Computed values

Formula & Method & Remark & Result \\
\hline
one Li atom on free-standing monolayer 1H-MoS2 with one S vacancy in the upper face, at 4% biaxial tension & RPBE on r2SCAN+rVV10 geometries & not checked against measurements; assumes that the spin changes freely & activation energy for passing through the sheet from above, starting from the landing site 3.69 eV; E_a for penetration of the sheet from below, from the landing site 3.67 eV \\
K adatom on a free-standing 1T-TiS2 monolayer with a nearest-neighbour S divacancy across the layer, one vacancy in the top and one in the bottom face & rev-vdW-DF2 on r2SCAN+rVV10 geometries & not checked against measurements; the empty opening is metastable & activation energy for penetration of the sheet from the site where it lands 2.21 eV \\
single Sc atom on free-standing graphene with a 3-atom vacancy cluster (trivacancy) & r2SCAN+rVV10 & not checked against measurements; leaving the opening costs more & activation energy for penetration of the sheet from the site where it lands 0.08 eV \\
one iron atom on an unsupported 1T-phase PtSe2 monolayer with one selenium vacancy on the upper side & rev-vdW-DF2 on r2SCAN+rVV10 geometries & not checked against measurements; an electronic state is unsure; from below, a trap on the path costs more to leave; assumes that the spin changes freely; leaving the opening costs more & activation energy for passing through the sheet from above, starting from the landing site 1.64 eV; E_a for penetration of the sheet from below, from the landing site 0.51 eV \\
lone copper (Cu) atom on free-standing monolayer h-BN with an isolated B vacancy, lattice stretched 2% in both in-plane directions & r2SCAN+rVV10 & not checked against measurements; leaving the opening costs more & activation energy for penetration of the sheet from the site where it lands 0.66 eV \\
Li adatom on a free-standing 1T-ZrS2 monolayer with a nearest-neighbour S divacancy across the layer, one vacancy in the top and one in the bottom face & r2SCAN+rVV10 & not checked against measurements; the empty opening is metastable; assumes that the spin changes freely & activation energy for penetration of the sheet from the site where it lands 1.79 eV \\
single Sn atom on free-standing ML 1H-WSe2 with one empty Se column & r2SCAN+rVV10 & not checked against measurements & activation energy for penetration of the sheet from the site where it lands 2.95 eV \\
single Pt atom on defective monolayer h-BN (free-standing, single N vacancy) & rev-vdW-DF2 on r2SCAN+rVV10 geometries & not checked against measurements; leaving the opening costs more & activation energy for passing through the sheet from above, starting from the landing site 4.02 eV; E_a for penetration of the sheet from below, from the landing site 4.02 eV \\
single Pt adatom on free-standing pristine monolayer 1H-MoS2 under 2% biaxial tensile strain & RPBE on r2SCAN+rVV10 geometries & not checked against measurements & activation energy for penetration of the sheet from the site where it lands 3.65 eV \\
one potassium atom on a free-standing graphene sheet with a four-atom vacancy (a carbon atom and its three bonded neighbours removed) & rev-vdW-DF2 on r2SCAN+rVV10 geometries & not checked against measurements & activation energy for penetration of the sheet from the site where it lands 3.19 eV \\
one Sb atom on freestanding graphene with a single C vacancy surrounded by 3 substitutional N atoms in place of its rim atoms & RPBE on r2SCAN+rVV10 geometries & not checked against measurements; assumes that the spin changes freely & activation energy for penetration of the sheet from the site where it lands 4.40 eV \\
Mg adatom on pristine freestanding monolayer h-BN & rev-vdW-DF2 on r2SCAN+rVV10 geometries & not checked against measurements & activation energy for penetration of the sheet from the site where it lands 6.80 eV \\
Au adatom on pristine freestanding monolayer h-BN & r2SCAN+rVV10 & not checked against measurements & activation energy for penetration of the sheet from the site where it lands 8.14 eV \\
one Pd atom on free-standing pristine monolayer InSe & rev-vdW-DF2 on r2SCAN+rVV10 geometries & not checked against measurements; a trap on the path costs more to leave & activation energy for penetration of the sheet from the site where it lands 0.32 eV \\
one yttrium atom on a free-standing graphene sheet with a four-atom vacancy (a carbon atom and its three bonded neighbours removed) & HSE06+rVV10 on r2SCAN+rVV10 geometries & not checked against measurements; a trap on the path costs more to leave; leaving the opening costs more & activation energy for penetration of the sheet from the site where it lands 0.20 eV \\
one zirconium atom on an unsupported, defect-free monolayer of 1T-SnS2 & RPBE on r2SCAN+rVV10 geometries & not checked against measurements; a trap on the path costs more to leave; assumes that the spin changes freely & activation energy for penetration of the sheet from the site where it lands 1.54 eV \\
single Sc atom on freestanding 1H-TaS2 monolayer with one S vacancy in the top S layer & r2SCAN+rVV10 on rev-vdW-DF2 geometries & not checked against measurements; noisy, as this method makes the sheet falsely magnetic & activation energy for passing through the sheet from above, starting from the landing site 2.86 eV; E_a for penetration of the sheet from below, from the landing site 2.76 eV \\
one Ta adatom on defective free-standing monolayer 1T-PtSe2 (one Pt vacancy) & rev-vdW-DF2 on r2SCAN+rVV10 geometries & not checked against measurements; may not be converged; the atom pulls one of the sheet's from its place; from below, a trap on the path costs more to leave & activation energy for passing through the sheet from above, starting from the landing site 3.50 eV; E_a for penetration of the sheet from below, from the landing site 0.96 eV \\
isolated In atom on unsupported graphene with a divacancy whose rim has 4 C sites occupied by N & rev-vdW-DF2 on r2SCAN+rVV10 geometries & not checked against measurements; leaving the opening costs more & activation energy for penetration of the sheet from the site where it lands 1.44 eV \\
single Mn atom on freestanding graphene containing a C monovacancy at 2% biaxial tension & RPBE on r2SCAN+rVV10 geometries & not checked against measurements & activation energy for penetration of the sheet from the site where it lands 2.28 eV \\
isolated Zn atom on unsupported graphene with a divacancy whose rim has 4 C sites occupied by N & r2SCAN+rVV10 & not checked against measurements; the atom falls into the opening, which then holds it; leaving the opening costs more & activation energy for penetration of the sheet from the site where it lands 0.00 eV \\
one ruthenium atom on an unsupported 1T-phase PtS2 monolayer with one sulfur vacancy on the upper side & r2SCAN+rVV10 & not checked against measurements; from below, a trap on the path costs more to leave; assumes that the spin changes freely & activation energy for passing through the sheet from above, starting from the landing site 2.32 eV; E_a for penetration of the sheet from below, from the landing site 1.44 eV \\
single Co atom on free-standing ML 1H-WS2 with one empty S column & HSE06+rVV10 on r2SCAN+rVV10 geometries & not checked against measurements & activation energy for penetration of the sheet from the site where it lands 3.13 eV \\
one magnesium atom on an unsupported 1T-phase ZrS2 monolayer with one sulfur vacancy on the upper side & r2SCAN+rVV10 & not checked against measurements & activation energy for passing through the sheet from above, starting from the landing site 2.26 eV; E_a for penetration of the sheet from below, from the landing site 2.09 eV \\
one Au atom on free-standing monolayer 1H-WS2 with O in place of one S of the upper face & r2SCAN+rVV10 & not checked against measurements; a trap on the path costs more to leave & activation energy for passing through the sheet from above, starting from the landing site 6.55 eV; E_a for penetration of the sheet from below, from the landing site 6.80 eV \\
single Sn atom on free-standing ML 1H-MoTe2 with one empty Te column & HSE06+rVV10 on r2SCAN+rVV10 geometries & not checked against measurements; leaving the opening costs more & activation energy for penetration of the sheet from the site where it lands 0.41 eV \\
one silver atom on an unsupported, defect-free monolayer of 1T-SnS2 & HSE06+rVV10 on r2SCAN+rVV10 geometries & not checked against measurements & activation energy for penetration of the sheet from the site where it lands 2.86 eV \\
K single atom on suspended monolayer h-BN containing a four-atom vacancy cluster (B + 3 nearest neighbours) & HSE06+rVV10 on r2SCAN+rVV10 geometries & not checked against measurements & activation energy for penetration of the sheet from the site where it lands 2.52 eV \\
isolated Ga atom on a suspended pristine GaS monolayer & r2SCAN+rVV10 & not checked against measurements & activation energy for penetration of the sheet from the site where it lands 1.75 eV \\
single K atom on free-standing ML 1H-MoSe2 with one empty Se column & rev-vdW-DF2 on r2SCAN+rVV10 geometries & not checked against measurements; the highest hop lies on one face, not in the crossing; assumes that the spin changes freely & activation energy for penetration of the sheet from the site where it lands 5.16 eV \\
one Co atom on free-standing monolayer 1H-MoSe2 with a vacancy of one Mo and three of its Se neighbours (cut from the upper face) & r2SCAN+rVV10 & not checked against measurements; the atom falls into the opening, which then holds it; a hop in from further out wasn't calculated; leaving the opening costs more & activation energy for passing through the sheet from above, starting from the landing site 0.00 eV; E_a for penetration of the sheet from below, from the landing site 0.00 eV \\
one Rh atom on a free-standing pristine MoTe2 monolayer with the trigonal prismatic 1H structure & rev-vdW-DF2 on r2SCAN+rVV10 geometries & not checked against measurements; a trap on the path costs more to leave & activation energy for penetration of the sheet from the site where it lands 0.79 eV \\